Simulation summary

| Compound | Case | Theory | Remark | Result |
|---|---|---|---|---|
| CH2CH2OH adsorbed on Ru(0001) precovered with 2.9 tmm per nm² | 1.02 nm² cell, tmm: trimethylenemethane | rev-vdW-DF2 | - | oxygen–hydrogen bond length in the adsorbate 0.98 Å |
| amorphous La2Si2O7 network | reaction Si-O + NH3 → Si-NH2 + H-O of one molecule with one Si-O bond, for one 1.63 Å Si–O bond chosen for a low-energy transition state, attacked Si bonded to 4 O, leaving O bonded to 1 Si and 2 La at 100° and 130° to that bond | r2SCAN on r2SCAN+rVV10 geometries | barely checked against measurements; a learned potential made the glass; other bonds change too; probably about 0.2 eV too low, to judge by coupled cluster on molecules; the search is unsure in glasses with a metal; the highest of 3 saddles; includes a lasting rearrangement of the glass | transition-state energy relative to the gas-phase molecule and pristine glass 0.74 eV |
| gas-phase dissociative ionization e⁻ + BCl2(iPr-amd) → BCl2 + iPr-amd⁺ (rearranged) + 2 e⁻ | iPr-amd: N,N'-diisopropylacetamidinato | PBE0-D3(BJ)//ωB97X-D3(BJ) | not checked against measurements | thermodynamic threshold (T = 0 K) 10.90 eV |
| (0001) surface of LaF3 | ligand transfer F* + SiHCl(CH3)2 → H* + SiFCl(CH3)2, which hands H to a top La atom (originally bonded to 9 F), 1.33 nm² surface cell | RPBE//r2SCAN+rVV10 | r2SCAN+rVV10 missed its lab check on barriers; a higher saddle may lie on the way; a lower path may exist; the barrier may be largely the molecule's release from another site; the saddle covers only a later part of the step; the saddle covers only part of the step | reverse barrier from the adsorbed products 0.42 eV |